ZrPtSi in Pnma, (010) surface, 7.8 Å film
functional: PBEsol
work function Φ: 4.5 eV

Al3GaO6 in R3
functional: PBE
formation enthalpy: -2.7 eV per atom

MgAs2O6 (100) in P42/mnm, 8.9 Å thick film
functional: HSE06@PBE
valence band maximum below the vacuum level: 9.6 eV

In2SeS in R3m, sheet, 1 layer
functional: LDA
remark: doubtful: it includes the strain energy of another functional's geometry
formation enthalpy: -0.5 eV per atom

SnSiO4 in Pc, neutral O monovacancy (site 2 of 4), 24-atom supercell, elemental reference states
functional: PBE+D3
energy of formation: 3.1 eV

In2GaAl3P3As3 in Cm
functional: PET-OMAD-S+D3(BJ) (machine-learned potential)
bulk modulus: 73 GPa

SnZnSe2 in R3m, sheet, 2 layers
functional: r2SCAN+D3(BJ)
remark: doubtful
conduction band minimum below the vacuum level: 5.8 eV

NbVO5 in Cc, N atom occupying an O lattice site (site 5 of 5), dopant: N, 10%
functional: PBE
total spin magnetic moment of the cell: 1 Bohr magnetons